Calculated properties

orthorhombic NbMo2 (Fmmm)
functional: PET-MAD-S 1.6 (machine-learned potential)
lowest optical-branch frequency at the BZ center (negative for an imaginary mode): 121.1 cm⁻¹

monoclinic ordered Mg0.5Zn0.5I2 (P2/m)
functional: PET-OMAD-S+D3(BJ) (machine-learned potential)
lowest optical-branch frequency at the BZ center (negative for an imaginary mode): 56.89 cm⁻¹

Cd5Se4Te (I-4m2)
functional: PBE
lowest optical-branch frequency at the BZ center (negative for an imaginary mode): 29.44 cm⁻¹

hexagonal ZrSiC2 (P63mc)
functional: PET-OMAD-S (machine-learned potential)
lowest optical-branch frequency at the BZ center (negative for an imaginary mode): 55.54 cm⁻¹

trigonal GaAlNP (P3m1)
functional: PET-MAD-S 1.6 (machine-learned potential)
lowest optical-branch frequency at the BZ center (negative for an imaginary mode): 80.42 cm⁻¹

orthorhombic HfPtSi2 (Pmn21)
functional: PBEsol
lowest optical-branch frequency at the BZ center (negative for an imaginary mode): 74.60 cm⁻¹

Ni3In2Bi2 (C2/m)
functional: PBE
lowest optical-branch frequency at the BZ center (negative for an imaginary mode): 51.06 cm⁻¹

PbZnPF (P4/nmm)
functional: SevenNet-l3i5 (machine-learned potential)
lowest optical-branch frequency at the BZ center (negative for an imaginary mode): 19.79 cm⁻¹

monoclinic Cu2CdSnO4 (C2/m)
functional: PBEsol
lowest optical-branch frequency at the BZ center (negative for an imaginary mode): 78.11 cm⁻¹

rhombohedral ordered In0.4Ga0.6P (R3m)
functional: PET-OMat-S (machine-learned potential)
lowest optical-branch frequency at the BZ center (negative for an imaginary mode): 44.02 cm⁻¹

tetragonal ordered Sc0.5In0.5N (P4/mmm)
functional: LDA
lowest optical-branch frequency at the BZ center (negative for an imaginary mode): 152.6 cm⁻¹

rhombohedral ordered Cd0.4Zn0.6S0.8Se0.2 (R3m)
functional: PBEsol
lowest optical-branch frequency at the BZ center (negative for an imaginary mode): 33.53 cm⁻¹

rhombohedral ordered In0.2Ga0.4Al0.4Sb (R3m)
functional: MACE-MPA-0+D3(BJ) (machine-learned potential)
lowest optical-branch frequency at the BZ center (negative for an imaginary mode): 29.42 cm⁻¹

NbNiAl2 (I-4m2)
functional: MACE-MPA-0 (machine-learned potential)
lowest optical-branch frequency at the BZ center (negative for an imaginary mode): 123.1 cm⁻¹

monoclinic Hf5NbN6 (C2/m)
functional: SevenNet-0 (machine-learned potential)
lowest optical-branch frequency at the BZ center (negative for an imaginary mode): -73.58 cm⁻¹

monoclinic Mo3Ag2 (C2/m)
functional: PET-OMAD-S (machine-learned potential)
lowest optical-branch frequency at the BZ center (negative for an imaginary mode): 61.22 cm⁻¹

hexagonal Cu2CdSn (P-6m2)
functional: PBE
lowest optical-branch frequency at the BZ center (negative for an imaginary mode): 91.79 cm⁻¹

ZnGeN2 (R3m)
functional: PBEsol
lowest optical-branch frequency at the BZ center (negative for an imaginary mode): 119.5 cm⁻¹

orthorhombic ordered W0.5Mo0.5GeSi (Amm2)
functional: PET-OMAD-S (machine-learned potential)
lowest optical-branch frequency at the BZ center (negative for an imaginary mode): 152.2 cm⁻¹

orthorhombic IrSbS (Pmn21)
functional: PET-MAD-S 1.6 (machine-learned potential)
lowest optical-branch frequency at the BZ center (negative for an imaginary mode): 98.85 cm⁻¹

tetragonal RuNi2Si6 (I4/mmm)
functional: PBE
lowest optical-branch frequency at the BZ center (negative for an imaginary mode): 114.6 cm⁻¹

monoclinic ordered Sb2Se1.5Te1.5 (C2/m)
functional: PET-OMAD-S+D3(BJ) (machine-learned potential)
lowest optical-branch frequency at the BZ center (negative for an imaginary mode): 39.55 cm⁻¹

orthorhombic TiMoSi2 (Pmn21)
functional: PET-MAD-S 1.6 (machine-learned potential)
remark: doubtful: it relaxed to a cell whose proportions differ from the given one's by over 8%
lowest optical-branch frequency at the BZ center (negative for an imaginary mode): 175.8 cm⁻¹

monoclinic Cu3In2AlO6 (C2/m)
functional: MACE-MPA-0 (machine-learned potential)
lowest optical-branch frequency at the BZ center (negative for an imaginary mode): 73.77 cm⁻¹

Ru3Rh4 (C2/m)
functional: PET-OMAD-S (machine-learned potential)
lowest optical-branch frequency at the BZ center (negative for an imaginary mode): 125.7 cm⁻¹

tetragonal YPtCd (I4mm)
functional: PBEsol
lowest optical-branch frequency at the BZ center (negative for an imaginary mode): 89.21 cm⁻¹

tetragonal VNbO4 (P-421m)
functional: MACE-MPA-0 (machine-learned potential)
lowest optical-branch frequency at the BZ center (negative for an imaginary mode): 82.03 cm⁻¹

orthorhombic CrGeTe2 (Pnnm)
functional: PET-OMat-S (machine-learned potential)
lowest optical-branch frequency at the BZ center (negative for an imaginary mode): -27.99 cm⁻¹

Zn3CdCl8 (R-3m)
functional: PET-OMat-S+D3(BJ) (machine-learned potential)
lowest optical-branch frequency at the BZ center (negative for an imaginary mode): 49.59 cm⁻¹

orthorhombic Hf2Ti2CN (Cmmm)
functional: SevenNet-l3i5 (machine-learned potential)
lowest optical-branch frequency at the BZ center (negative for an imaginary mode): 32.62 cm⁻¹

trigonal CdHgZnS3 (P3m1)
functional: Stillinger-Weber (force field)
lowest optical-branch frequency at the BZ center (negative for an imaginary mode): 56.38 cm⁻¹

orthorhombic TiMo3N2 (Imm2)
functional: MACE-MPA-0 (machine-learned potential)
lowest optical-branch frequency at the BZ center (negative for an imaginary mode): 97.09 cm⁻¹